According to LDA, neutral antisite Ga on the As sublattice in ZB gallium arsenide (in the arsenic-rich limit, using a cell of 54 atoms) (remark: doubtful: it includes the strain energy of another functional's geometry) has an energy of formation of 2.28 eV.